Simulation summary

According to r²SCAN, Pd on Sr's site in cubic SrTiO3 (space group Pm-3m) has a Bader charge of the Pd atom (defect charge +2) of 1.39 e, a Bader charge of the Pd atom (defect charge +1) of 1.19 e, a Bader charge of the Pd atom (defect charge 0) of 0.81 e, a Bader charge of the Pd atom (defect charge -1) of 0.64 e and a Bader charge of the Pd atom (defect charge -2) of 0.29 e.
At the r2SCAN on HSE06 geometries level, Ge on Si's site next to S on O's site in α-quartz SiO2 (space group P3221) (charge -1, spin 1/2, about C1 symmetry, nucleus: S with 1 Si at 2.03 Å and 1 Ge at 2.39 Å, part of the defect, 2.39 Å from the atom with the most spin) (remark: a lower, rearranged state exists) shows a quadrupole coupling eQVzz/h of ³³S of 19.7 MHz and a net spin on the atom (in its Voronoi cell) of 0.307 electrons.